First-principles data

SevenNet-l3i5 (machine-learned potential) predicts that BaFeTeO6 (space group P312) has a V/N of 15.6 Å3/atom. optPBE-vdW predicts that the titanium vanadium molybdenum nitride Ti2VMoN2 (space group Imm2, orthorhombic) (-2% axial strain in the [001] direction) has a V/N of 12.0 Å3/atom.